fluorite-type PtSn2, Ru_Sn, substitution level 1/16
functional: optB88-vdW
remark: doubtful
energy of substitution: 1.7 eV

YCoAl2, (001)-cut slab, thickness ~14 Å, Ge replacing the outermost Al atoms
functional: DFT (LDA)
near-Fermi-level density of states (DOS, window half-width ≈ 0.2 eV): 0.711 states/eV per atom

MgY2F8 (C2/m), (001) surface, 12.9 Å film
functional: vdW-DF-cx
IP: 7.8 eV

Mg2Ru2Sn, (100)-cut slab, film thickness ~10 Å, plane indexed on the ordered lattice
functional: PBEsol+DMFT
maximum dynamically screened moment of a d shell in the paramagnetic state: 0.548 μB
largest instantaneous d-shell moment m_inst: 1.514 μB
quasi-particle mass in units of the bare band mass: 1.440

YAg6Al4 (P-6m2), Cd substituting for Ag (11-fold site), 1 in 18
functional: DFT (r2SCAN)
a-axis lattice constant: 7.385 Å
unit-cell edge length c: 4.244 Å
mean dopant–neighbour distance over the 11 closest atoms: 2.918 Å
relative change in mean atomic volume: 0.735 %

La3Cr2N6(101) surface (I4/mmm), 7.5 Å thick layer
functional: DFT (PBEsol)
remark: doubtful
net magnetization: 0.1 μB per atom

W2Mo5 (I4/mmm), W_Mo^{0} (next to 8 W), supercell of 35 atoms, under tungsten-rich conditions
functional: SevenNet-l3i5 (machine-learned potential)
formation energy: 0.0 eV

Sr3Pd6Bi2Sb (P-3m1), Sb_Bi^{0}, 36-atom host supercell
functional: hybrid DFT (HSE06)
near-Fermi-level density of states (DOS, window half-width ≈ 0.4 eV): 0.270 states/eV per atom